Calculated properties

r2SCAN+rVV10 gives a wurtzite Al0.86B0.14N(0001) film sandwiched between N-terminated NbN(111) electrodes under short-circuit conditions (8 cation planes thick, ordered alloy with zigzag chains of the rarer cation, rock-salt NbN strained to fit the film, single domain, at the interface that the polarization points away from) (remark: not checked against measurements; an electrode reconstructed; an interface reacted) an areal density of contacts from the film's Al to the electrode's Nb of 14.3 per nm², a shortest length of contacts from the film's Al to the electrode's Nb of 2.92 Å and a mean length of contacts from the film's Al to the electrode's Nb of 3.17 Å.